DFT results

Q: What does DFT-PBEsol give for the band of the bend of GeH bonded to Ge and two Si (2 modes per cell) at the reacting site after the step Si-H* + MoO2Cl2 → Si-MoO2Cl* + HCl on Si0.5Ge0.5(100)-(2×1), with one H on each dimer atom (1.2 nm² cell) (remark: one random arrangement of the alloy; the product may have lower forms)?
A: The harmonic wavenumber (intensity-weighted mean) is 531 cm-1.